{"compound": "free-standing monolayer h-BN with a four-atom hole (one N and its three neighbours) whose 6 rim atoms each carry one H, plus one adsorbed In atom", "method": "r²SCAN+rVV10", "remark": "this method missed its lab check", "binding energy at the global-minimum site with respect to the free atom, positive if bound [eV]": 0.48, "saddle-point energy for passing through, measured from the free-atom limit [eV]": 1.15, "relative energy of the deepest site (zero: In atom in its bulk) [eV]": 2.17, "formation energy of the pass-through transition state, referenced to bulk In [eV]": 3.80, "energy relative to an adatom on the pristine sheet at its deepest site [eV]": -0.16, "ΔE_TS for passing through the sheet (ref. adatom on pristine sheet) [eV]": 1.47}
{"compound": "antiparallel-stacked HfSe2 bilayer (interlayer sliding, AbC AcB → AbC BaC)", "system": "at -4% biaxial strain, sites lettered from the bottom, anions in capitals", "method": "optB86b-vdW", "remark": "not checked against measurements; rough, as the gap is nearly or fully closed; sensitive to the choice of valence shells", "interlayer binding energy [meV Å⁻²]": 23.26, "potential energy barrier for sliding one layer over the other [meV per unit cell]": 11.91, "sliding energy barrier per unit area [meV Å⁻²]": 1.073, "ideal interlayer shear strength [MPa]": 260}
{"compound": "slab model of the orthorhombic Pca21 ZrO2 (111) surface (free-standing, 5 cation layers)", "system": "polar axis c, at +3% biaxial strain, bare", "method": "r²SCAN+rVV10", "remark": "not checked against measurements; the k-mesh can miss a band edge", "ionization energy I at the face with positive polarization charge [eV]": 6.52, "ionization energy of the negative polar surface [eV]": 6.90, "E_ea (positively polarised face) [eV]": 2.80, "depth of the conduction band minimum below the vacuum level of the negative polar face [eV]": 3.18, "computed bandgap energy (counting any surface states) [eV]": 3.7}
{"compound": "6-cation-layer brookite TiO2(001) slab in vacuum", "system": "indexed on a 9.2 × 5.4 × 5.1 Å cell, with 2 × (O replaced by 2 F) on each face per 50 Å² cell", "method": "r²SCAN+rVV10", "remark": "the same calculation in HSE06 missed its lab check; the k-mesh can miss a band edge", "bulk-referenced IP of the surface with the higher vacuum energy [eV]": 8.23, "ionization energy from the bulk VBM at the surface with the lower vacuum level [eV]": 7.97}
{"compound": "carbon impurity at the CSL Σ3 (111)[1-10] symmetric tilt boundary in face-centred cubic rhodium", "system": "one solute atom per 0.75 nm²", "method": "RPBE", "remark": "the same calculation in r2SCAN missed its lab check", "segregation energy at the most stable site, relative to an interstitial site in bulk Rh (negative = favorable segregation) [eV]": 0.00}
{"compound": "H interstitial near the m-HfO2(001)/a-SiO2 interface", "system": "2.3 Å into the monoclinic HfO2 from interface 2, bonded to 1 O at charge +1, bonded to 2 Hf at charge -1, Fermi level at the VBM of monoclinic HfO2, against H2 molecules", "method": "HSE06", "remark": "one site in one model; its depth differs with its charge; not checked against measurements", "formation energy for a defect charge of +1 [eV]": -3.71, "formation energy for a defect charge of -1 [eV]": 4.96}
{"compound": "monoclinic HfO2", "space_group": "P21/c", "system": "Au on Hf's site, charge -3", "method": "r2SCAN", "atoms-in-molecules (AIM) charge of one oxygen atom 2.0 Å from the defect's center [e]": -1.16, "atoms-in-molecules (AIM) charge of one oxygen atom 2.2 Å from the defect's center [e]": -1.14, "atoms-in-molecules (AIM) charge of one oxygen atom 2.4 Å from the defect's center [e]": -1.29, "atoms-in-molecules (AIM) charge of one oxygen atom 2.5 Å from the defect's center [e]": -1.23, "average Bader charge of 2 O atoms 2.8 Å from the defect center [e]": -1.29, "atoms-in-molecules (AIM) charge of one oxygen atom 2.9 Å from the defect's center [e]": -1.31}
{"compound": "InGaZnO4:Ge (R3m) at a doping concentration of 7.7×10²⁰ cm⁻³ (6.25% of In replaced)", "system": "crystal with Ga and Zn in separate layers, periodic array of neutral dopants, at the undoped r2SCAN lattice, no spin-orbit coupling", "method": "r2SCAN", "remark": "not checked against measurements", "number of free electrons donated by each dopant atom": 1}
{"compound": "the gas-phase dissociative electron attachment e⁻ + NbI4 → NbI3 + I⁻", "method": "B2GP-PLYP-D3(BJ)//ωB97X-D3(BJ)", "remark": "not checked against measurements", "reaction threshold energy from thermochemistry at 0 K [eV]": 0.22}
{"compound": "interstitial H at the coincidence interface of B20 CoSi(001) with bcc Ta(110)", "system": "one solute atom per 1.15 nm², matched at 6:15 surface cells, rotated by 1°, Ta strained by 2.7% and -3.2%", "method": "RPBE", "remark": "the same calculation in r2SCAN missed its lab check; an idealized interface, with no sites tried inside the Ta; the interface was relaxed in a higher electronic state; the host has moments that may be an artifact; the conductor would break within itself first", "Rice-Wang ΔW_sep per solute, solute retained on the cleaved Ta surface (< 0 embrittling) [eV]": -0.58}
{"compound": "a-Al2O3 (7.2 OH/nm²)", "system": "reaction MoOF4 → MoOF3* + F* at a full inhibitor layer of (dimethylamino)trimethylsilane (bound by SiMe3(NMe2) + H* → SiC3H9* + C2H7N; 2.7 per nm²), less one molecule per cell,, 1.11 nm² cell", "method": "optB88-vdW//r²SCAN+rVV10", "remark": "not checked against measurements; one patch of a glass that a learned potential made; the slab has a lower form", "reaction energy to the adsorbed products, relative to the separated reactants [eV]": -0.95}
{"compound": "wurtzite ZnO", "space_group": "P63mc", "system": "Au on Zn's site, charge 0, spin 1/2, about Cs symmetry, nucleus: O with 3 Zn at 1.97 to 1.98 Å and 1 Au at 2.25 Å, 2.25 Å from the atom with the most spin", "method": "HSE06", "¹⁷O A-tensor eigenvalue of smallest magnitude [MHz]": -37.7, "¹⁷O principal hyperfine coupling constant (middle by magnitude) [MHz]": -37.9, "¹⁷O HFC principal value A_ii (greatest in magnitude) [MHz]": -149, "core correction A_1c to the ¹⁷O Fermi-contact hyperfine coupling [MHz]": 31.5}
{"compound": "A-lanthanum(III) oxide", "system": "Al_La, charge -1, spin 1/2, about Cs symmetry, nucleus: La with 7 O at 2.37 to 2.83 Å, 3.9 Å from the atom with the most spin", "method": "r²SCAN on HSE06 geometries", "remark": "the cell is far too small for this state", "net spin within the atom's Voronoi cell [electrons]": 0.056}
{"compound": "SiO2 on Si3N4", "system": "Si atom (bonded to 4 O at 1.61 to 1.63 Å; 5.8 Å into the amorphous SiO2 from the interface) in a stack", "method": "HSE06 ΔSCF", "remark": "atoms' shifts narrowly missed their lab check; one small model of the interface; the frozen core made Si's shifts 12% too large in test molecules; includes this model's interface dipole", "Si 2p core-level shift with respect to the mean binding energy in the a-Si3N4 interior [eV]": 1.68}
{"compound": "hydrogenated amorphous carbon (a-C:H) with 36% H (modelled as C96H54)", "system": "one NH3 molecule, at one cell's bottleneck, in a ring of 21 C atoms, centred 1.25 Å from the nearest atom of the undisturbed glass, closest contact H to H 1.65 Å", "method": "PBE0-D3(BJ) on r²SCAN+rVV10 geometries", "remark": "not checked against measurements; the glass is a bond-switching model; for the intact gas, which may also react with the glass", "gas permeation barrier, taken as the maximum insertion energy along the easiest path through the glass with respect to the free gas [eV]": 1.27, "diffusion activation energy E_D (maximum along the most favourable pathway through the glass, measured from the most stable site) [eV]": 1.78}
{"compound": "a-InGaZnO4 (cooling rate 270 K/ps)", "system": "O atom (bonded to 1 In and 2 Ga at 1.84 to 2.23 Å), defect-free, quenched sample 1", "method": "HSE06 on r²SCAN geometries", "remark": "such values missed their lab check; a learned potential made the glass", "¹⁷O quadrupolar coupling constant C_Q [MHz]": 5.02}
{"compound": "adsorbate-free Ta(110)", "system": "Cl atom (bonded to 3 Ta of the surface) of reacted HCl (split into Cl (on Ta) and H (on Ta)), coverage 0.81 per nm²", "method": "r²SCAN+rVV10", "remark": "other products may be lower", "shortest Cl(adsorbate)–Ta(surface) bond length [angstrom]": 2.53, "maximum Cl–Ta bond distance to the substrate [angstrom]": 2.70, "height h above the top non-H atom of the adsorbate-free slab [angstrom]": 1.8}
{"compound": "clean RuAl(110) surface", "system": "Al atom (bonded to 2 C, and to 2 Ru of the surface) of intact adsorbed AlHMe2, coverage 1.00 per nm²", "method": "r²SCAN on r²SCAN+rVV10 geometries", "remark": "partly dissociated, with a bond stretched by over 18%; at best metastable, as a reacted form is lower", "ground-state QTAIM charge of Al [e]": 2.14, "Q_Bader of Al (final state, incl. core-hole charge) [e]": 1.53, "increase in the adsorbate's Bader electron population with the core hole (an overestimate of the charge transfer)": 1.29}
{"compound": "aqueous reaction HF + H14Si9 (SMILES [SiH2]1[SiH]2[SiH2][SiH]3[SiH2][SiH]1[SiH2][SiH]3[SiH2]2) → H13FSi9 (SMILES F[Si]12[SiH2][SiH]3[SiH2][SiH]([SiH2][SiH]1[SiH2]3)[SiH2]2) + H2", "system": "undissociated molecules at 1 mol/L in pure water, no explicit solvent", "method": "ωB97M-V/SMD//B3LYP-D4", "remark": "checked against only a few measurements; the continuum hydrates HF too weakly", "G(products) − G(reactants) at 25 °C [kJ mol⁻¹]": -67.8, "electronic energy of reaction [kJ mol⁻¹]": -63.1}
{"compound": "intermediate in the gas-phase ligand-exchange reaction ScBr3 + Al(CH3)3 → Sc(CH3)Br2 + Al(CH3)2Br", "system": "singlet, with both the old and the new bonds", "method": "ωB97X-D3(BJ)", "r_Sc–Br (bond cleaved in the reaction) [angstrom]": 2.53, "Mayer bond order for the scandium–bromine bond that undergoes cleavage in the reaction": 0.75, "r_Al–C (bond cleaved in the reaction) [angstrom]": 2.09, "Mayer bond order for the aluminum–carbon bond that undergoes cleavage in the reaction": 0.62, "r_Sc–C (bond formed during the reaction) [angstrom]": 2.25, "Mayer bond order for the scandium–carbon bond established in the course of the reaction": 0.61}
{"compound": "reaction of [SiO2(OH)2]²⁻ with C6H6O in water to give [SiO2(C6H5O)(OH)]²⁻ and H2O", "system": "ligand, in any protonation state: phenolate", "method": "ωB97M-V/C-PCM//B3LYP-D4 with no outer waters", "remark": "not checked against measurements, and ωB97M-V/SMD's mean absolute error on binding constants is 8.1 log units", "log_10 K (25 °C)": -0.2}
{"compound": "Ga–N bond cleavage in Ga(OH)2(H2O)-NHGa(OH)2(H2O) (a cluster model of GaN) by Cl⁻ in aqueous solution", "system": "3 further explicit waters, etchant at 1 mol/L, a path on which the metal first binds the new group", "method": "r²SCAN-D4/SMD//B3LYP-D4", "remark": "this method missed its lab check; the change with temperature is unreliable; the metal has fewer neighbors than in many solids, so may react far more easily than its film; the metal may hold too few waters; ωB97M-V's barriers on metals are below measured ones; forms with a further bridge, which can be much lower, were left out", "log10 of the pseudo-first-order Eyring rate constant per bond in s⁻¹ at 80 °C and 1 mol/L etchant": 5.0}
{"compound": "short-circuited Ru(0001)/Pca2_1-Hf0.5Zr0.5O2(111)/Ru(0001) heterostructure", "system": "6 cation planes thick, ordered alloy, hcp Ru strained to fit the film, abrupt single-domain model, polarization counted from cubic fluorite, polarized from bottom to top, with one O vacancy just above cation plane 1 from the bottom (by its place in the cubic fluorite), on a site that is threefold in the bulk, one per 45 Å², neutral cell, planes counted from the interface that the polarization points away from", "method": "r²SCAN+rVV10", "remark": "not checked against measurements", "local cation–anion polar displacement normal to the interface at cation plane 1 [angstrom]": 0.00, "local cation–anion polar displacement normal to the interface at cation plane 2 [angstrom]": 0.20, "local cation–anion polar displacement normal to the interface at cation plane 3 [angstrom]": 0.19, "local cation–anion polar displacement normal to the interface at cation plane 4 [angstrom]": 0.19, "local cation–anion polar displacement normal to the interface at cation plane 5 [angstrom]": 0.19, "local cation–anion polar displacement normal to the interface at cation plane 6 [angstrom]": 0.24}
{"compound": "c-elemental silicon", "system": "Ga_Si-V_Si associate, net spin 1 μB at charge 0 and 2 μB at charge -1", "method": "HSE06 + one-dimensional multiphonon theory", "remark": "the spin is unsure; from an extrapolated curve; other routes probably dominate; such values missed their lab check badly, and real capture can be far faster", "σ_p(T = 300 K) for direct multiphonon capture of a hole at a defect of charge -1 [cm²]": 6.2e-22, "σ_p(T = 450 K) for direct multiphonon capture of a hole at a defect of charge -1 [cm²]": 7e-20, "nonradiative hole capture coefficient at 300 K, direct multiphonon emission, for a centre initially in charge state -1 [cm³/s]": 9.6e-15, "E_a of the hole-capture cross-section σ_p(T) around 300 K (initial charge state q = -1) [eV]": 0.32}